Calculated properties

crystal & space group & system & method & remark & result \\
\hline
cobalt monosilicide (CoSi) & P2$_1$3, No. 198 & vanadium substitutional on Co & RPBE & not checked against measurements; it's magnetic in only some functionals & defect formation energy relative to the lowest-energy V site at the Co-rich limit where a native defect becomes spontaneous 2.36 eV; defect formation energy relative to the lowest-energy V site at the Si-rich limit where a native defect becomes spontaneous 0.00 eV; defect formation energy relative to the lowest-energy V site, with chemical potentials halfway between their extremes 0.63 eV \\
TiSi2 & Fddd & V on Si's site, with a the shortest axis and c the longest & r²SCAN & not checked against measurements & defect formation energy relative to the lowest-energy V site at the Ti-rich limit where a native defect becomes spontaneous 0.07 eV; defect formation energy relative to the lowest-energy V site at the Si-rich limit where a native defect becomes spontaneous 5.56 eV; defect formation energy relative to the lowest-energy V site, with chemical potentials halfway between their extremes 2.82 eV \\
NiSi & Pnma & V on Ni's site & r²SCAN & not checked against measurements & defect formation energy relative to the lowest-energy V site at the Ni-rich limit where a native defect becomes spontaneous 1.01 eV; defect formation energy relative to the lowest-energy V site at the Si-rich limit where a native defect becomes spontaneous 0.00 eV; defect formation energy relative to the lowest-energy V site, with chemical potentials halfway between their extremes 0.00 eV \\